DFT results

| formula | symmetry | case | functional | minimum Be–S interatomic distance in charge state 0 [Å] | off-centre displacement of the Be atom at charge 0 [Å] |
|---|---|---|---|---|---|
| galena (lead sulfide) | Fm3̄m, #225 | beryllium-for-lead substitution | r2SCAN+rVV10 | 2.04 | 1.24 |